First-principles data

Within HSE06, Li_{Pd} (site 2 of 3) in La₂Pd₄AgSi₃ in P4̄m2 (site fraction 1/16) is found to have a substitution energy of 1.4 eV. A 2D sheet of Sb₂SeTe₂ in P2/m (1 ML) was studied in PET-OMAD-S+D3(BJ) (machine-learned potential), where its cleavage energy equals 0.8 J/m². Within PBEsol, the (110) surface of Fe5Pt3PdNi in P4mm (5.6 Å film) is found to have a magnetic moment of 1.7 μB per atom. Within MACE-MPA-0 (machine-learned potential), Fe_{Al} (site 3 of 6) in RuCu₃Al₆ in P3m1 (site fraction 1/24) is found to have a substitution energy of 1.5 eV. As_{Sn} (6-fold site) in Sn₃F₈ in P2₁/c (site fraction 1/12) was studied in LDA (remark: doubtful: differences from other cells or methods may come from unequal k-meshes, smearings or other settings), where its largest spin moment on one atom equals 0.286 μB. Within v2-sregTM, Sb_{Al} (next to 3 C) in Al₈C₃N₄ in R3̄m (site fraction 1/24) is found to have a density of states within about 0.4 eV of the Fermi level of 0.110 states/eV per atom. Within TM, a LaNiSi₂(112̄0) slab in R3̄m (d_slab = 7.8 Å) is found to have a density of states within about 0.2 eV of the Fermi level of 0.415 states/eV per atom. a Mo₃CoNi₂Si₃(100) slab in Imm2 (d_slab = 3.7 Å) was studied in r2SCAN, where its work function equals 4.5 eV. Lu substituting for Zr (7-fold site) in Zr5Te4 in I4/m (1 in 15) was studied in r2SCAN+SOC (remark: doubtful: it includes the strain energy of another functional's geometry), where its substitution energy equals -0.1 eV. ordered CuIn₀.₅Ga₁.₅Te₄ in F222 was studied in MACE-MPA-0 (machine-learned potential), where its bulk modulus equals 26 GPa. Co₂Pt₂Cu in Imm2 was studied in HISS, where its theoretical band gap equals 0.0 eV. V_{Ca}× in Ca₆TiO₈ in Fm3̄m (supercell of 30 atoms) was studied in PBEsol (remark: doubtful: the moment doesn't fit the electron count, so bands are partly filled on this k-mesh), where its net spin moment of the cell equals 1.899 μB and its largest spin moment on one atom equals 0.252 μB.